First-principles data

[binary-encounter-Bethe (BEB) theory on G0W0 levels//ωB97X-D3(BJ)] gaseous InMe2(NMe3), name: dimethyl(trimethylamine)indium (remark: not checked against measurements): electron-impact TICS at 50 eV = 22.5 Å², electron-impact TICS at 70 eV = 23.6 Å², electron-impact TICS at 100 eV = 22.8 Å², electron-impact TICS at 200 eV = 18.1 Å², electron-impact TICS at 500 eV = 10.7 Å², electron-impact TICS at 1000 eV = 6.50 Å²
[binary-encounter-Bethe (BEB) theory on G0W0 levels//ωB97X-D3(BJ)] gaseous InEtCl, name: chloro(ethyl)indium (remark: not checked against measurements): electron-impact TICS at 50 eV = 13.9 Å², electron-impact TICS at 70 eV = 14.4 Å², electron-impact TICS at 100 eV = 13.9 Å², electron-impact TICS at 200 eV = 11.0 Å², electron-impact TICS at 500 eV = 6.51 Å², electron-impact TICS at 1000 eV = 3.97 Å²
[binary-encounter-Bethe (BEB) theory on G0W0 levels//ωB97X-D3(BJ)] gaseous InMe(dmp), name: (3-dimethylaminopropyl)(methyl)indium (remark: not checked against measurements): electron-impact TICS at 50 eV = 24.5 Å², electron-impact TICS at 70 eV = 25.7 Å², electron-impact TICS at 100 eV = 24.9 Å², electron-impact TICS at 200 eV = 19.7 Å², electron-impact TICS at 500 eV = 11.6 Å², electron-impact TICS at 1000 eV = 7.08 Å²
[binary-encounter-Bethe (BEB) theory on G0W0 levels//ωB97X-D3(BJ)] gaseous AlH2(PH3), name: dihydrido(phosphine)aluminium (remark: not checked against measurements): electron-impact TICS at 50 eV = 10.1 Å², electron-impact TICS at 70 eV = 9.78 Å², electron-impact TICS at 100 eV = 8.84 Å², electron-impact TICS at 200 eV = 6.33 Å², electron-impact TICS at 500 eV = 3.43 Å², electron-impact TICS at 1000 eV = 2.01 Å²
[binary-encounter-Bethe (BEB) theory on G0W0 levels//ωB97X-D3(BJ)] gaseous Ru(CO)3(thf), name: tricarbonyl(tetrahydrofuran)ruthenium (remark: not checked against measurements): electron-impact TICS at 50 eV = 26.4 Å², electron-impact TICS at 70 eV = 28.4 Å², electron-impact TICS at 100 eV = 28.3 Å², electron-impact TICS at 200 eV = 23.3 Å², electron-impact TICS at 500 eV = 14.1 Å², electron-impact TICS at 1000 eV = 8.65 Å²